Simulation summary

Calculations on the reaction Al(CH3)2Br* → Al(CH3)2* + Br* on Mo(111) with optB88-vdW//rev-vdW-DF2 (remark: this method puts whole depositions too far uphill) yield a reaction energy for separately adsorbed reactants and products of -0.24 eV.
Calculations on the reaction SiHN(C(CH3)(NCH(CH3)2))(CH(CH3)2)* → iPr-amd* + SiH* on Ni/Si-terminated NiSi(010) (axes b < a < c) (iPr-amd: N,N'-diisopropylacetamidinate) with optB88-vdW//rev-vdW-DF2 (remark: not checked against measurements) yield a reaction energy for separately adsorbed reactants and products of -0.65 eV.
Calculations on CHCN(ads) → CH(ads) + CN(ads) on CoSi2(111) with Si termination with optB88-vdW//rev-vdW-DF2 (remark: not checked against measurements) yield a reaction energy for separately adsorbed reactants and products of 0.88 eV.
Calculations on the dissociation of adsorbed HCO into adsorbed CH and O on CHC-precovered Rh(111) (4.0 CHC per nm²) (cell cross-section 1.01 nm^2) with optB88-vdW//rev-vdW-DF2 (remark: not checked against measurements; the surface itself rearranges; the layer rearranges into a lower form than its reference) yield a reaction energy for separately adsorbed reactants and products of -0.23 eV.
Calculations on the reaction Si-N + H2O → Si-OH + H-N of one molecule with one Si-N bond in Si4O5N2 in the amorphous state (attack at Si bearing 2 O and 2 N, one 1.73 Å bond chosen as representative, leaving N attached to 3 Si with its other bonds 131° and 131° from it) with rev-vdW-DF2 on r2SCAN+rVV10 geometries (remark: the same calculation in r2SCAN+rVV10 missed its lab check on reaction energies; a learned potential made the glass; the attacked bond doesn't fully break) yield a ΔE_r with respect to the isolated gas molecule and the empty glass host (exothermic if < 0) of 0.30 eV.
Calculations on the reaction Cl* + H* → HCl(g) (recombinative desorption) at the two atoms of one dimer (Si-Cl and Si-H) on otherwise clean Si(001)-2×1, strained by +3.0% in its plane (2.51 nm² cell) with r2SCAN+rVV10 (remark: not checked against measurements; a bare dimer is flat rather than buckled in some state; on this stretched face a flat dimer may be lower) yield an E_rxn to fully separated products of 2.94 eV.
Calculations on the reaction Ru(tmm)(CO)3 → Ru(tmm)(CO)2* + CO* (Ru(tmm)(CO)3 = tricarbonyl(trimethylenemethane)ruthenium) at a full inhibitor layer of benzenethiol (bound by PhSH → C6H5* + S* + ½ H2; 1.9 per nm²) on clean Ru(0001) surface (simulation cell cross-section 1.57 nm²) with rev-vdW-DF2//r2SCAN+rVV10 (remark: not checked against measurements; the inhibitors move aside, over an unknown barrier) yield a reaction energy to the adsorbed products, relative to the separated reactants of -0.99 eV.
Calculations on the reaction cyclo[C(CH2CH3)(SiI)CHCHCHCH]* → (EtCp)* + SiI* on Si-terminated NiSi2(111) with RPBE//rev-vdW-DF2 (remark: not checked against measurements) yield a reaction energy for separately adsorbed reactants and products of -0.16 eV.
Calculations on the loss of one H atom from adsorbed CH2OH to the W(110) surface, leaving CHOH* and H* with r2SCAN+rVV10//rev-vdW-DF2 (remark: not checked against measurements) yield a reaction energy for separately adsorbed reactants and products of -0.42 eV.
Calculations on the reaction Al(CH3CH(CH2)CH3)(Cp)* → Al(CH3CH(CH2)CH3)* + (Cp)* on Al-terminated Al3Ti(110) with rev-vdW-DF2 (remark: this method puts whole depositions too far uphill) yield a reaction energy for separately adsorbed reactants and products of -0.04 eV.
Calculations on the reaction CCH2CHCCCH2CHC* + O* → CCHCH2CCCHCHC* + OH* on Ir(111) with optB88-vdW//rev-vdW-DF2 (remark: not checked against measurements) yield a reaction energy for separately adsorbed reactants and products of 0.00 eV.
Calculations on the reaction Ge-H* + PH3 → Ge-PH2* + H2 on Ge(100)-2×1:H, with a single H on every dimer atom (simulation cell cross-section 1.28 nm²) with HSE06-D3(BJ)//r2SCAN+rVV10 (remark: not checked against measurements) yield a reaction energy to the adsorbed products, relative to the separated reactants of -0.44 eV, a reaction energy between isolated reactants and isolated products of -0.39 eV and a ΔE_des (gaseous product) of 0.04 eV.
Calculations on the reaction CH3N(C)CH2CH2NCH3* → CH3N(C)CH2CH2NCH2* + H* on Al/Ni-terminated NiAl(110) with RPBE//rev-vdW-DF2 (remark: not checked against measurements) yield a reaction energy for separately adsorbed reactants and products of 0.17 eV.
With r2SCAN+rVV10//rev-vdW-DF2, we obtain for the reaction Al(N(CH3)2)2* + RuCl4* → Al(N(CH3)2)2Cl* + RuCl3* on Al-terminated RuAl(100) (remark: this method puts whole depositions too far uphill; a bond is so stretched that an adsorbate may be little more than its pieces) a reaction energy for separately adsorbed reactants and products of -0.75 eV.
With rev-vdW-DF2, we obtain for the reaction SiCl* + H* → HCl* + Si* on Si-terminated C49-TiSi2(021) (axes a < c < b) (remark: not checked against measurements) a reaction energy for separately adsorbed reactants and products of 1.49 eV.
With RPBE//rev-vdW-DF2, we obtain for the reaction COOH* → CO* + OH* on Al-terminated Al3Ta(110) (remark: not checked against measurements) a reaction energy for separately adsorbed reactants and products of -0.71 eV.
With rev-vdW-DF2//r2SCAN+rVV10, we obtain for the reaction H* + H* → H2(g) (recombinative desorption) at neighbouring atoms of two dimers in one row (Ge-H and Ge-H) on H-covered Si0.75Ge0.25(001)-2×1, strained to the lattice of Si (−1.0%) (2.36 nm² cell) (remark: not checked against measurements; one random arrangement of the alloy) an E_rxn to fully separated products of 1.54 eV.
With r2SCAN+rVV10//rev-vdW-DF2, we obtain for the splitting of adsorbed CH2CH into adsorbed CH2C and one hydrogen adatom on the silicon-terminated (210) face of TiSi (axis lengths b < c < a) (remark: not checked against measurements) a reaction energy for separately adsorbed reactants and products of 0.34 eV.
With PBE0-D3(BJ) on r2SCAN+rVV10 geometries, we obtain for the reaction Si-CH3 + HF → Si-F + CH4 of one molecule with one Si-CH3 bond in p-OSG (SiCOH) with 2 CH3 per 3 Si (cell composition Si27C18O45H54) (attack on Si bonded to 3 O and 1 C, cleaving one typical 1.84 Å bond to C that carries 3 H and 1 Si, at 110°, 111° and 112° to that bond) (remark: the same calculation in r2SCAN+rVV10 missed its lab check on reaction energies; the glass is a bond-switching model) an overall reaction energy from the separated molecule and glass to the reacted glass and gaseous by-product (negative if exothermic) of -1.43 eV.
With RPBE//rev-vdW-DF2, we obtain for the dehydrogenation of N2H4* to NH2NH* by adsorbed N,N'-dimethylacetamidinate to form the adsorbed amidine on Ni(111) (HMe-amd: N,N'-dimethylacetamidine, Me-amd: N,N'-dimethylacetamidinate) (remark: not checked against measurements) a reaction energy for separately adsorbed reactants and products of 0.10 eV.
Calculations on splitting of chemisorbed or physisorbed CHCHCHC into CHCHC* + CH* on aluminum-terminated θ-CuAl2(001) with RPBE//rev-vdW-DF2 (remark: not checked against measurements) yield a reaction energy for separately adsorbed reactants and products of -0.51 eV.
Calculations on the reaction NbBr5* + SiCl3* → NbBr4* + SiBrCl3* on Si-terminated NbSi2(10-12) with RPBE//rev-vdW-DF2 (remark: this method puts whole depositions too far uphill) yield a reaction energy for separately adsorbed reactants and products of -0.26 eV.
Calculations on the reaction Al(N(CH3)3)* → Al* + N(CH3)3* on Al-terminated γ-TiAl(110) with RPBE//rev-vdW-DF2 (remark: this method puts whole depositions too far uphill) yield a reaction energy for separately adsorbed reactants and products of 0.31 eV.
Calculations on the etch step (*Ge)2(*SiF)GeF + F(g) → (*Ge)2GeF2 + *SiF• (F• breaking the Ge-Si dimer bond, from the Ge side) on Si0.5Ge0.5(100)-(2×1), with one F on each dimer atom (1.22 nm² cell) with RPBE//r2SCAN+rVV10 (remark: not checked against measurements; one random arrangement of the alloy) yield a reaction energy ΔE_r from the isolated reactants to the product of -2.84 eV.
With r2SCAN on r2SCAN+rVV10 geometries, we obtain for the reaction Si-N + HF → Si-F + H-N of one molecule with one Si-N bond in H-containing amorphous SiBCN (8 at.% H, simulated as Si28B24N54C8H10) (one site chosen for a low TS energy: bond length 1.86 Å, Si under attack bound to 3 N and 1 C, departing N bound to 3 Si at 107° and 119° from the bond) (remark: the same calculation in r2SCAN+rVV10 missed its lab check on reaction energies; the glass is a bond-switching model; this glass's gap and easiest reactions may be those of defects; the attacked bond doesn't fully break) a ΔE_r with respect to the isolated gas molecule and the empty glass host (exothermic if < 0) of -2.07 eV.
With rev-vdW-DF2, we obtain for the breakup of surface-bound CH3CHNCH3 into an adsorbed CH3CNCH3 fragment and one hydrogen adatom on the scandium/silicon-terminated (010) face of ScSi (c the shortest axis, b the longest) (remark: not checked against measurements; the program warned about an electronic state) a reaction energy for separately adsorbed reactants and products of 0.00 eV.
Calculations on the reaction O-H* + MoCp2H2 → O-MoH2(C5H5)* + CpH (MoCp2H2 = bis(cyclopentadienyl)dihydridomolybdenum) on amorphous MoO3 with an OH density of 4.1 nm⁻², as a model of native Mo oxide (simulation cell cross-section 1.46 nm²) with optB88-vdW//r2SCAN+rVV10 (remark: not checked against measurements; one patch of a glass that a learned potential made) yield a reaction energy between isolated reactants and isolated products of -0.55 eV and an E(separated products) − E(separated reactants), with the surface annealed of -0.50 eV.
Calculations on the decomposition step of surface-bound cyclic CH2CH2CH2CH2CH2CH2CHCH to cyclic CH2CH2CH2CHCH2CH2CHCH plus adsorbed H on Al/Ir-terminated IrAl(110) with rev-vdW-DF2 (remark: not checked against measurements) yield a reaction energy for separately adsorbed reactants and products of 0.41 eV.
Calculations on the reaction N-H* + Mo(MeCp)(CO)2(NO) → N-Mo(CO)2(NO)* + MeCpH (Mo(MeCp)(CO)2(NO) = dicarbonyl(methylcyclopentadienyl)(nitrosyl)molybdenum) on AlN(0001) with 3/4 ML NH2 and 1/4 ML NH3 on the top-layer Al atoms (simulation cell cross-section 1.00 nm²) with r2SCAN+rVV10 (remark: not checked against measurements; the polar slab has an unscreened field) yield a reaction energy between isolated reactants and isolated products of 0.24 eV and an E(separated products) − E(separated reactants), with the surface annealed of -0.04 eV.
Calculations on the reaction Hf(N(CH3)2)4(NH)* → Hf(N(CH3)2)4* + NH* on Hf/N-terminated HfN(100) with optB88-vdW//rev-vdW-DF2 (remark: this method puts whole depositions too far uphill; the program warned about an electronic state) yield a reaction energy for separately adsorbed reactants and products of 1.78 eV.
With r2SCAN+rVV10, we obtain for the reaction O-H* + Hf(NMe2)4 → O-Hf(NMe2)3* + HNMe2 (first ligand exchange) on monoclinic ZrO2(001) with a bridging hydroxyl coverage of 7.5 OH/nm² (periodic surface cell, 1.07 nm²) (remark: not checked against measurements) an energy of the separated products relative to the separated reactants of -2.31 eV, an energy of the separated products relative to the separated reactants, at the best site found of -2.83 eV, a reaction energy excluding product desorption (separated reactants to adsorbed products) of -2.90 eV and a desorption energy of the volatile product of 0.59 eV.
Calculations on the reaction AsH3(g) → AsH2* + H* (dissociative adsorption; AsH2 goes to the Ga atom and H to the Ge atom) at the two atoms of one dimer (bare Ge and bare Ga) on clean germanium (001) surface with a 2×1 reconstruction (periodic surface cell, 2.56 nm²) with HSE06-D3(BJ)//r2SCAN+rVV10 (remark: not checked against measurements) yield an overall reaction energy, from the separated reactants to the product of -1.35 eV.